crystal	space group	functional	remark	lowest optical phonon frequency at Γ (imaginary shown as negative) [1/cm]
Ba3Pt4Sc	P4/mmm	r²SCAN	-	25.80
ClI2Na3	Imm2	MACE-MPA-0 (machine-learned potential)	doubtful: it relaxed to a cell whose proportions differ from the given one's by over 8%	34.32
In2Bi	Fm-3m	vdW-DF-cx	doubtful: differences from other cells or methods may come from unequal k-meshes, smearings or other settings	74.63
Ga3Pt4ScSr2	P-4m2	SevenNet-l3i5 (machine-learned potential)	-	40.64